r2SCAN+D4 gives C16H2Br2F10N4 (P-1) (at 2 GPa) a calculated smallest valence-to-conduction band gap at the same k-point of 2.010 eV.